Q: What does rev-vdW-DF2 give for CCO on Ru(0001)?
A: The q_ads (Bader) is -0.51 e, the work-function difference between the surface with and without the adsorbate, one adsorbate per 1.02 nm² is 0.08 eV and the highest unscaled harmonic adsorbate frequency ω_max is 2081 cm⁻¹.